Calculated properties

LDA run on SnPbGe2Se4 (No. 6) (remark: doubtful: the cell and its end members may not have kept one structure) finished: energy of mixing from SnGeSe2 and PbGeSe2 in the Pmn21 structure = 3.792 meV/atom